First-principles data

PBEsol on rescaled r2SCAN geometries predicts that a suspended (001)-oriented film, 2.8 nm in thickness, of tetragonal zirconium trialuminide (I4/mmm, No. 139) (D023 structure, 19 atomic layers, both faces Al-terminated and cut 2.14 Å above the next Al/Zr layer, 300 K, current along [010]) (remark: not checked against measurements) has a ballistic conductance per unit width at E − E<sub>F</sub> = -0.2 eV of 14.6 G₀/nm, a ballistic conductance per unit width at E − E<sub>F</sub> = -0.1 eV of 15.7 G₀/nm, a ballistic conductance per unit width at E − E<sub>F</sub> = +0.1 eV of 17.2 G₀/nm and a ballistic conductance per unit width at E − E<sub>F</sub> = +0.2 eV of 18.3 G₀/nm.
r²SCAN gives a free-standing 1.1 nm thick (111) film of OsSi (Pm-3m) (13 atomic layers, both faces Si-terminated, 300 K, current along [1-21]) (remark: not checked against measurements) a ballistic conductance per unit width at E − E<sub>F</sub> = -0.2 eV of 9.18 G₀/nm, a ballistic conductance per unit width at E − E<sub>F</sub> = -0.1 eV of 9.01 G₀/nm, a ballistic conductance per unit width at E − E<sub>F</sub> = +0.1 eV of 7.56 G₀/nm and a ballistic conductance per unit width at E − E<sub>F</sub> = +0.2 eV of 6.86 G₀/nm.
RPBE on rescaled r2SCAN geometries gives a suspended (100)-oriented film, 2.93 nm in thickness, of cubic hafnium nitride (Fm-3m, No. 225) (13 atomic layers, 300 K, current along [011]) (remark: not checked against measurements) a G<sub>ball</sub>/W of 38.3 G₀/nm, a specific ballistic conductance G<sub>b</sub>/A of 1.00 ×10¹⁵ S/m², a ratio of ballistic conductance per cross-sectional area to that of the bulk of 0.886 and an electrical conductivity normalized to the bulk value for the same constant relaxation time of 0.792.
PBEsol gives a free-standing 0.68 nm thick (111) film of Pt (Fm-3m) (3 atomic layers, with 7.5 F atoms/nm² adsorbed in an ordered layer on the top face, 300 K, current along [1-21]) (remark: not checked against measurements) a ballistic conductance per unit width at E − E<sub>F</sub> = -0.2 eV of 14.1 G₀/nm, a ballistic conductance per unit width at E − E<sub>F</sub> = -0.1 eV of 14.9 G₀/nm, a ballistic conductance per unit width at E − E<sub>F</sub> = +0.1 eV of 12.3 G₀/nm and a ballistic conductance per unit width at E − E<sub>F</sub> = +0.2 eV of 10.9 G₀/nm.
RPBE on rescaled r2SCAN geometries predicts that a suspended (01-11)-oriented film, 1.17 nm in thickness, of trigonal ditantalum nitride (P-3m1, No. 164) (15 atomic layers, both faces Ta-terminated and cut 0.18 Å above the next N layer, 300 K, current along [11-2-3]) (remark: not checked against measurements) has a G<sub>ball</sub>/W of 8.59 G₀/nm, a specific ballistic conductance G<sub>b</sub>/A of 0.564 ×10¹⁵ S/m², a ratio of ballistic conductance per cross-sectional area to that of the bulk of 0.673 and an electrical conductivity normalized to the bulk value for the same constant relaxation time of 0.363.
PBEsol on rescaled r2SCAN geometries gives a suspended (10-11)-oriented film, 1.9 nm in thickness, of hexagonal rhenium (P6<sub>3</sub>/mmc, No. 194) (18 atomic layers, both faces Re-terminated and cut 0.35 Å above the next layer, 300 K, current along [11-2-3]) (remark: not checked against measurements) a ballistic conductance per unit width at E − E<sub>F</sub> = -0.2 eV of 18.8 G₀/nm, a ballistic conductance per unit width at E − E<sub>F</sub> = -0.1 eV of 18.9 G₀/nm, a ballistic conductance per unit width at E − E<sub>F</sub> = +0.1 eV of 16.5 G₀/nm and a ballistic conductance per unit width at E − E<sub>F</sub> = +0.2 eV of 17.3 G₀/nm.
RPBE on rescaled r2SCAN geometries gives a free-standing 1.12 nm thick (110) film of W (Im-3m) (5 atomic layers, with 7 F atoms/nm² adsorbed in an ordered layer on the top face, 300 K, current along [1-1-1]) (remark: not checked against measurements) a G<sub>ball</sub>/W of 13.4 G₀/nm, a specific ballistic conductance G<sub>b</sub>/A of 0.916 ×10¹⁵ S/m², a ratio of ballistic conductance per cross-sectional area to that of the bulk of 1.06, an electrical conductivity normalized to the bulk value for the same constant relaxation time of 0.743 and a G<sub>bal</sub>/G<sub>bal</sub>,clean along the same crystal direction of 0.794.
PBEsol on rescaled r2SCAN geometries gives a suspended (110)-oriented film, 0.64 nm in thickness, of cubic purple plague (Fm-3m, No. 225) (3 atomic layers, 300 K, current along [001]) (remark: not checked against measurements) a ballistic conductance per unit width at E − E<sub>F</sub> = -0.2 eV of 6.74 G₀/nm, a ballistic conductance per unit width at E − E<sub>F</sub> = -0.1 eV of 6.62 G₀/nm, a ballistic conductance per unit width at E − E<sub>F</sub> = +0.1 eV of 6.47 G₀/nm and a ballistic conductance per unit width at E − E<sub>F</sub> = +0.2 eV of 6.08 G₀/nm.
RPBE on rescaled r2SCAN geometries gives a suspended (110)-oriented film, 0.7 nm in thickness, of cubic niobium (Im-3m, No. 229) (3 atomic layers, with 6.4 O atoms/nm² adsorbed in an ordered layer on the top face, 300 K, current along [1-1-1]) (remark: not checked against measurements) a ballistic conductance per unit width at E − E<sub>F</sub> = -0.2 eV of 8.31 G₀/nm, a ballistic conductance per unit width at E − E<sub>F</sub> = -0.1 eV of 8.51 G₀/nm, a ballistic conductance per unit width at E − E<sub>F</sub> = +0.1 eV of 7.96 G₀/nm and a ballistic conductance per unit width at E − E<sub>F</sub> = +0.2 eV of 8.09 G₀/nm.
PBEsol + non-self-consistent spin-orbit coupling on rescaled r2SCAN geometries gives a free-standing 0.63 nm thick (11-20) film of Pd2Al3 (P-3m1) (3 atomic layers, 300 K, current along [0001]) (remark: not checked against measurements) a G<sub>ball</sub>/W of 5.85 G₀/nm, a specific ballistic conductance G<sub>b</sub>/A of 0.719 ×10¹⁵ S/m², a ratio of ballistic conductance per cross-sectional area to that of the bulk of 1.60 and an electrical conductivity normalized to the bulk value for the same constant relaxation time of 1.31.
PBEsol on rescaled r2SCAN geometries gives a suspended (11-20)-oriented film, 1.23 nm in thickness, of trigonal Cu<sub>2</sub>Al<sub>3</sub> (P-3m1, No. 164) (6 atomic layers, 300 K, current along [1-100]) (remark: not checked against measurements) a G<sub>ball</sub>/W of 7.61 G₀/nm, a specific ballistic conductance G<sub>b</sub>/A of 0.480 ×10¹⁵ S/m², a ratio of ballistic conductance per cross-sectional area to that of the bulk of 0.811 and an electrical conductivity normalized to the bulk value for the same constant relaxation time of 0.617.
r²SCAN predicts that a suspended (010)-oriented film, 1.24 nm in thickness, of orthorhombic titanium disilicide (Fddd, No. 70) (with a the shortest axis and c the longest, 18 atomic layers, both faces Si-terminated and cut 0.72 Å above the next Ti layer, with 4.9 N atoms/nm² adsorbed in an ordered layer on the top face, 300 K, current along [100]) (remark: not checked against measurements; partly reconstructed from the ideal cut) has a G<sub>ball</sub>/W of 6.85 G₀/nm, a specific ballistic conductance G<sub>b</sub>/A of 0.430 ×10¹⁵ S/m², a ratio of ballistic conductance per cross-sectional area to that of the bulk of 0.642, an electrical conductivity normalized to the bulk value for the same constant relaxation time of 0.447 and a G<sub>bal</sub>/G<sub>bal</sub>,clean along the same crystal direction of 0.742.
RPBE on rescaled r2SCAN geometries gives a free-standing 1.19 nm thick (101) film of MoSi2 (I4/mmm) (12 atomic layers, both faces Si-terminated and cut 0.99 Å above the next Mo layer, with 7.4 F atoms/nm² adsorbed in an ordered layer on the top face, 300 K, current along [1-1-1]) (remark: not checked against measurements) a G<sub>ball</sub>/W of 3.63 G₀/nm, a specific ballistic conductance G<sub>b</sub>/A of 0.235 ×10¹⁵ S/m², a ratio of ballistic conductance per cross-sectional area to that of the bulk of 1.62, an electrical conductivity normalized to the bulk value for the same constant relaxation time of 0.851 and a G<sub>bal</sub>/G<sub>bal</sub>,clean along the same crystal direction of 0.576.
RPBE on rescaled r2SCAN geometries gives a suspended (111)-oriented film, 1.24 nm in thickness, of cubic nickel disilicide (Fm-3m, No. 225) (12 atomic layers, both faces Si-terminated and cut 0.78 Å above the next Ni layer, with 8 N atoms/nm² adsorbed in an ordered layer on the top face, 300 K, current along [1-21]) (remark: not checked against measurements) a G<sub>ball</sub>/W of 7.19 G₀/nm, a specific ballistic conductance G<sub>b</sub>/A of 0.440 ×10¹⁵ S/m², a ratio of ballistic conductance per cross-sectional area to that of the bulk of 0.710, an electrical conductivity normalized to the bulk value for the same constant relaxation time of 0.521 and a G<sub>bal</sub>/G<sub>bal</sub>,clean along the same crystal direction of 0.771.
PBEsol on rescaled r2SCAN geometries gives a free-standing 1.19 nm thick (111) film of Ag (Fm-3m) (5 atomic layers, with 6.9 F atoms/nm² adsorbed in an ordered layer on the top face, 300 K, current along [1-21]) (remark: not checked against measurements) a ballistic conductance per unit width at E − E<sub>F</sub> = -0.2 eV of 11.4 G₀/nm, a ballistic conductance per unit width at E − E<sub>F</sub> = -0.1 eV of 10.8 G₀/nm, a ballistic conductance per unit width at E − E<sub>F</sub> = +0.1 eV of 10.5 G₀/nm and a ballistic conductance per unit width at E − E<sub>F</sub> = +0.2 eV of 11.2 G₀/nm.
PBEsol on rescaled r2SCAN geometries predicts that a suspended (0001)-oriented film, 1.3 nm in thickness, of hexagonal tantalum nitride (P-6m2, No. 187) (9 atomic layers, both faces Ta-terminated, with 6.7 Cl atoms/nm² adsorbed in an ordered layer on the top face, 300 K, current along [1-100]) (remark: not checked against measurements; a slightly lower magnetic state may exist; the adsorbed atoms are so close that they probably repel and overlap) has a ballistic conductance per unit width at E − E<sub>F</sub> = -0.2 eV of 6.73 G₀/nm, a ballistic conductance per unit width at E − E<sub>F</sub> = -0.1 eV of 5.91 G₀/nm, a ballistic conductance per unit width at E − E<sub>F</sub> = +0.1 eV of 3.91 G₀/nm and a ballistic conductance per unit width at E − E<sub>F</sub> = +0.2 eV of 3.49 G₀/nm.
r²SCAN gives a suspended (112)-oriented film, 3.04 nm in thickness, of tetragonal tantalum phosphide (I4<sub>1</sub>md, No. 109) (28 atomic layers, unlike faces with the top one Ta-terminated, 300 K, current along [11-1]) (remark: not checked against measurements; magnetic here, unlike the bulk, perhaps spuriously; functionals differ widely on its moments) a G<sub>ball</sub>/W of 4.25 G₀/nm, a specific ballistic conductance G<sub>b</sub>/A of 0.108 ×10¹⁵ S/m², a ratio of ballistic conductance per cross-sectional area to that of the bulk of 3.52, an electrical conductivity normalized to the bulk value for the same constant relaxation time of 1.87 and a relative contribution of the majority spin channel to the total ballistic conductance of 50 %.
r²SCAN gives a suspended (110)-oriented film, 4.8 nm in thickness, of tetragonal copper dialuminide (I4/mcm, No. 140) (45 atomic layers, both faces Al-terminated and cut 1.35 Å above the next Al layer, 300 K, current along [1-1-1]) (remark: not checked against measurements) a ballistic conductance per unit width at E − E<sub>F</sub> = -0.2 eV of 44.9 G₀/nm, a ballistic conductance per unit width at E − E<sub>F</sub> = -0.1 eV of 45.7 G₀/nm, a ballistic conductance per unit width at E − E<sub>F</sub> = +0.1 eV of 46.8 G₀/nm and a ballistic conductance per unit width at E − E<sub>F</sub> = +0.2 eV of 46.4 G₀/nm.
RPBE on rescaled r2SCAN geometries predicts that a suspended (01-12)-oriented film, 0.63 nm in thickness, of trigonal Pt<sub>2</sub>Al<sub>3</sub> (P-3m1, No. 164) (9 atomic layers, 300 K, current along [2-1-10]) (remark: not checked against measurements) has a G<sub>ball</sub>/W of 4.55 G₀/nm, a specific ballistic conductance G<sub>b</sub>/A of 0.549 ×10¹⁵ S/m², a ratio of ballistic conductance per cross-sectional area to that of the bulk of 1.16 and an electrical conductivity normalized to the bulk value for the same constant relaxation time of 0.808.
PBEsol on rescaled r2SCAN geometries predicts that a suspended (0001)-oriented film, 1.9 nm in thickness, of hexagonal vanadium disilicide (P6<sub>2</sub>22, No. 180) (9 atomic layers, 300 K, current along [10-10]) (remark: not checked against measurements) has a ballistic conductance per unit width at E − E<sub>F</sub> = -0.2 eV of 8.28 G₀/nm, a ballistic conductance per unit width at E − E<sub>F</sub> = -0.1 eV of 8.03 G₀/nm, a ballistic conductance per unit width at E − E<sub>F</sub> = +0.1 eV of 8.37 G₀/nm and a ballistic conductance per unit width at E − E<sub>F</sub> = +0.2 eV of 7.81 G₀/nm.
PBEsol on rescaled r2SCAN geometries predicts that a suspended (110)-oriented film, 1.21 nm in thickness, of cubic rhodium (Fm-3m, No. 225) (9 atomic layers, with 9.8 F atoms/nm² adsorbed in an ordered layer on the top face, 300 K, current along [001]) (remark: not checked against measurements; functionals differ widely on its moments) has a G<sub>ball</sub>/W of 17.5 G₀/nm, a specific ballistic conductance G<sub>b</sub>/A of 1.13 ×10¹⁵ S/m², a ratio of ballistic conductance per cross-sectional area to that of the bulk of 0.471, an electrical conductivity normalized to the bulk value for the same constant relaxation time of 0.197 and a G<sub>bal</sub>/G<sub>bal</sub>,clean along the same crystal direction of 0.696.
RPBE on rescaled r2SCAN geometries predicts that a suspended (010)-oriented film, 2.43 nm in thickness, of orthorhombic hafnium disilicide (Cmcm, No. 63) (16 atomic layers, both faces Si-terminated and cut 2.10 Å above the next Hf layer, 300 K, current along [100]) (remark: not checked against measurements) has a ballistic conductance per unit width at E − E<sub>F</sub> = -0.2 eV of 14.4 G₀/nm, a ballistic conductance per unit width at E − E<sub>F</sub> = -0.1 eV of 14.0 G₀/nm, a ballistic conductance per unit width at E − E<sub>F</sub> = +0.1 eV of 12.8 G₀/nm and a ballistic conductance per unit width at E − E<sub>F</sub> = +0.2 eV of 13.3 G₀/nm.
PBEsol gives a free-standing 3 nm thick (111) film of Ni (Fm-3m) (15 atomic layers, 300 K, current along [1-21]) (remark: not checked against measurements) a ballistic conductance per unit width at E − E<sub>F</sub> = -0.2 eV of 59.1 G₀/nm, a ballistic conductance per unit width at E − E<sub>F</sub> = -0.1 eV of 58.9 G₀/nm, a ballistic conductance per unit width at E − E<sub>F</sub> = +0.1 eV of 62.1 G₀/nm and a ballistic conductance per unit width at E − E<sub>F</sub> = +0.2 eV of 55.0 G₀/nm.
r²SCAN predicts that a suspended (111)-oriented film, 0.76 nm in thickness, of cubic cobalt monosilicide (P2<sub>1</sub>3, No. 198) (12 atomic layers, unlike faces with the top one Co-terminated and cut 0.71 Å above the next Si layer, with 3 O atoms/nm² adsorbed in an ordered layer on the top face, 300 K, current along [1-21]) (remark: not checked against measurements; magnetic here, unlike the bulk, perhaps spuriously; functionals differ widely on its moments; very sensitive to the Fermi level) has a G<sub>ball</sub>/W of 0.936 G₀/nm, a specific ballistic conductance G<sub>b</sub>/A of 0.0956 ×10¹⁵ S/m², a ratio of ballistic conductance per cross-sectional area to that of the bulk of 1.44, an electrical conductivity normalized to the bulk value for the same constant relaxation time of 1.69, a relative contribution of the majority spin channel to the total ballistic conductance of 98 % and a G<sub>bal</sub>/G<sub>bal</sub>,clean along the same crystal direction of 0.528.